{"formula": "Ga5N2As2Sb", "sg": "R3m, No. 160", "case": "Sn incorporated on the As sublattice (site 1 of 2), sublattice concentration 1/8", "xc": "GGA-PBEsol", "ΔE_sub [eV]": 1.29}
{"formula": "Fe2NiGa", "sg": "I4/mmm, No. 139", "case": "Si incorporated on the Ga sublattice, sublattice concentration 1/9", "xc": "GGA-PBEsol", "ΔE_sub [eV]": -0.83}
{"formula": "SrCu2O2", "sg": "I41/amd", "case": "Se substituting for O, 1 in 20", "xc": "DFT-LDA", "remark": "doubtful: it includes the strain energy of another functional's geometry", "ΔE_sub [eV]": 3.16}
{"formula": "BaMgPt2Al", "sg": "I-4m2", "case": "Fe substituting for Pt, 1 in 10", "xc": "r²SCAN", "ΔE_sub [eV]": 3.17}
{"formula": "orthorhombic perovskite barium titanate", "case": "Cd incorporated on the Ti sublattice, sublattice concentration 1/8", "xc": "MACE-MPA-0+D3(BJ) (machine-learned potential)", "ΔE_sub [eV]": 8.43}
{"formula": "Bi2Si3O9", "sg": "P63/m, No. 176", "case": "Se incorporated on the O sublattice (next to 2 Si), sublattice concentration 1/18", "xc": "MACE-MPA-0 (machine-learned potential)", "ΔE_sub [eV]": 4.78}
{"formula": "BaMg2", "sg": "P63/mmc, No. 194", "case": "Ca incorporated on the Ba sublattice, sublattice concentration 1/12", "xc": "optB88-vdW", "remark": "doubtful: it includes the strain energy of another functional's geometry", "ΔE_sub [eV]": 0.19}
{"formula": "BaCu2GeSe4", "sg": "P3121, No. 152", "case": "Pb incorporated on the Cu sublattice, sublattice concentration 1/6", "xc": "SCAN", "remark": "doubtful: it includes the strain energy of another functional's geometry", "ΔE_sub [eV]": 0.83}
{"formula": "β-mercury tetraborate", "case": "Al incorporated on the B sublattice (site 2 of 2), sublattice concentration 1/16", "xc": "GGA-PBEsol", "remark": "doubtful: the cell isn't fully relaxed", "ΔE_sub [eV]": -0.39}
{"formula": "HfZrCN", "sg": "P4mm", "case": "Sn substituting for Zr (next to 2 C and 4 N), 1 in 12", "xc": "optB88-vdW", "remark": "doubtful: it includes the strain energy of another functional's geometry", "ΔE_sub [eV]": 6.76}
{"formula": "HfNbTe4", "sg": "P-3m1, No. 164", "case": "Ta incorporated on the Nb sublattice, sublattice concentration 1/4", "xc": "MACE-MPA-0 (machine-learned potential)", "remark": "doubtful: it includes the strain energy of another functional's geometry", "ΔE_sub [eV]": 0.35}
{"formula": "Hf2S (dihafnium sulfide)", "sg": "P63/mmc, No. 194", "case": "Mn incorporated on the Hf sublattice, sublattice concentration 1/16", "xc": "PET-OMat-S (machine-learned potential)", "ΔE_sub [eV]": 1.49}
{"formula": "LaPd2Ga", "sg": "R-3m, No. 166", "case": "Al incorporated on the Ga sublattice, sublattice concentration 1/8", "xc": "r²SCAN", "ΔE_sub [eV]": -0.16}
{"formula": "Hf3Cu", "sg": "P4/mmm, No. 123", "case": "Zn incorporated on the Cu sublattice, sublattice concentration 1/8", "xc": "DFT-LDA", "remark": "doubtful: it includes the strain energy of another functional's geometry", "ΔE_sub [eV]": 0.05}
{"formula": "MnFe2Al", "sg": "Fm-3m", "case": "Zn substituting for Mn, 1 in 8", "xc": "GGA-PBEsol", "remark": "not the ground state; doubtful: two programs disagree under PBEsol", "ΔE_sub [eV]": 0.84}
{"formula": "Au (gold)", "sg": "Im-3m, No. 229", "case": "Ti substitutional, sublattice concentration 1/32", "xc": "r²SCAN", "remark": "doubtful: it includes the strain energy of another functional's geometry", "ΔE_sub [eV]": -1.01}
{"formula": "La2RuN3", "sg": "Immm", "case": "O substituting for N (next to 2 Ru), 1 in 15", "xc": "MACE-MPA-0 (machine-learned potential)", "ΔE_sub [eV]": -2.74}
{"formula": "Sr5BiAs2", "sg": "Fmmm", "case": "Zn substituting for As, 1 in 8", "xc": "MACE-MPA-0 (machine-learned potential)", "ΔE_sub [eV]": 2.95}
{"formula": "Hf2ZrS4Se2", "sg": "P3m1, No. 156", "case": "I incorporated on the Se sublattice (next to 3 Hf), sublattice concentration 1/8", "xc": "BEEF-vdW", "remark": "doubtful: it includes the strain energy of another functional's geometry", "ΔE_sub [eV]": 0.60}
{"formula": "Hf5Te4", "sg": "I4/m, No. 87", "case": "Sr incorporated on the Hf sublattice (13-fold site), sublattice concentration 1/15", "xc": "HSE", "ΔE_sub [eV]": 0.94}
{"formula": "LaRu2Ga2", "sg": "I4/mmm, No. 139", "case": "Pt incorporated on the Ru sublattice, sublattice concentration 1/10", "xc": "r²SCAN+D3(BJ)-ATM", "ΔE_sub [eV]": -1.94}
{"formula": "CsCl-type PdAl", "case": "Ga incorporated on the Al sublattice, sublattice concentration 1/16", "xc": "MACE-MPA-0 (machine-learned potential)", "ΔE_sub [eV]": 0.60}
{"formula": "FeZrBr6", "sg": "C2/m, No. 12", "case": "S incorporated on the Br sublattice (site 2 of 2), sublattice concentration 1/24", "xc": "r²SCAN+rVV10", "remark": "doubtful: it includes the strain energy of another functional's geometry", "ΔE_sub [eV]": 1.93}
{"formula": "ZrTi2N", "sg": "Cmmm, No. 65", "case": "Nb incorporated on the Ti sublattice, sublattice concentration 1/18", "xc": "HSE", "ΔE_sub [eV]": 0.32}